DFT results

Crystal	Space group	Case	Method	Remark	Result
orthorhombic Rb5SnP3	Pnma, #62	-	r2SCANh	-	calculated bandgap 1.41 eV
monoclinic BaReOs3Si4	Cm, #8	-	DFT-r2SCAN	-	energy relative to competing phases 77 meV/atom; N(E_F) 0.44 per eV per atom
wurtzite-derived Mg2SbN3	Cmc2_1, #36	-	G0W0 with spin-orbit coupling	-	calculated bandgap 3.08 eV
tetragonal ZnGa2SnP4	I-42m, #121	temperature: 300	DFT-HSE06	-	maximum directional lattice thermal conductivity κ_lat at T = 300 K (BTE with HSE06 force constants) 50.86 W/m-K; orientation-averaged phonon thermal conductivity at 300 K excluding phonon-isotope scattering (BTE with the HSE06 hybrid functional) 57.08 W/m-K; 4ph share of the total scattering rate of heat-carrying phonons at 300 K (HSE06 phonon BTE) 12.6 %; phonon mean free path at 50% cumulative lattice thermal conductivity at 300 K (BTE, HSE06) 561.7 nm; κ_L along a at 300 K (HSE06, BTE) 50.86 W/m-K; lattice thermal conductivity κ_b at 300 K from HSE06 BTE calculations 50.86 W/m-K
MoZn2	P63/mmc	(10-13) surface	DFT-PBEsol	-	γ_surf 2.07 J/m²
tetragonal Ga4SiSe4	I-4, #82	-	HSEsol	without LO-TO splitting	highest phonon wavenumber at q = 0 (without LO–TO splitting) 411 cm⁻¹
orthorhombic ordered Mg0.75Cd0.25Sb2	C222, #21	temperature: 600, bands: hse06, carriers: electrons, doping: 19	AMSET without the carriers' screening of phonons (r2SCAN's bands fitted to HSE06's, with spin-orbit coupling)	-	Fröhlich scattering rate for electrons in the pristine material at 600 K 40.1 per ps; thermoelectric power from AMSET for 10¹⁹ electrons/cm³ at 600 K -340 μV/K
monoclinic ordered Mg0.5Zn0.5Cl2(001) surface	P2/m, #10	-	DFT-r2SCAN	-	ionisation energy 8.28 eV